{"formula": "4H-silicon carbide", "case": "Cᵢ-P_Si complex, 4H polytype, charge 0, spin 1/2, on the hexagonal site of Si, about Cs symmetry, nucleus: Si with 4 C at 1.83 to 1.89 Å, 3.62 Å from the atom with the most spin, mean of 2 alike", "xc": "DD-PBE0 on HSE06 geometries", "remark": "the isotropic part lacks core polarization", "isotropic ²⁹Si hyperfine coupling a [MHz]": -13.5, "axial ²⁹Si hyperfine coupling b (A∥ = a + 2b) [MHz]": -0.97}